First-principles data

| Crystal | Case | Functional | Remark | B 1s core ionization energy (relative to the vacuum level of the surface with no adsorbate, calibrated using one experimental peak) [eV] |
|---|---|---|---|---|
| a-HfO₂ functionalized with OH at 6.7 groups/nm² | B atom (bonded to 3 F, and to O of the surface) of intact adsorbed BF3, coverage = 0.84/nm2 | PBEsol ΔSCF on r²SCAN+rVV10 geometries | its lab check passed, but had no case like this; one small patch, and a learned potential made the glass; a bond of the surface opens | 198.51 |